DFT results

According to r2SCAN shifted to the HSE06 gap, monoclinic In$_2$Li$_2$SiS$_6$ (Cc, monoclinic) has a RI (long-wavelength limit) of 2.20, an optical permittivity ε$_{opt}$ of 4.82, a real part of the complex refractive index at 589 nm of 2.29, a static electronic birefringence of 0.047, a birefringence value (Δn) at λ = 589 nm of 0.057 and an Abbe number of 18.
At the r2SCAN shifted to the HSE06 gap+SOC level, CsK2NpO5 (Immm) shows a RI (long-wavelength limit) of 1.85, an optical permittivity ε$_{opt}$ of 3.43, a real part of the complex refractive index at 589 nm of 1.91, a static electronic birefringence of 0.025, a birefringence value (Δn) at λ = 589 nm of 0.017 and an Abbe number of 16.
At the r2SCAN+rVV10 shifted to the HSE06 gap level, Ca3CdBr8 (R-3m) shows a RI (long-wavelength limit) of 1.83, an optical permittivity ε$_{opt}$ of 3.36, a real part of the complex refractive index at 589 nm of 1.87, a static electronic birefringence of 0.035, a birefringence value (Δn) at λ = 589 nm of 0.038 and an Abbe number of 30.
According to r2SCAN shifted to the HSE06 gap, hexagonal NpAc$_3$O$_6$Cl$_3$ (P6$_3$/m, hexagonal) has a RI (long-wavelength limit) of 2.02, an optical permittivity ε$_{opt}$ of 4.07, a real part of the complex refractive index at 589 nm of 2.06, a static electronic birefringence of 0.052, a birefringence value (Δn) at λ = 589 nm of 0.062 and an Abbe number of 30.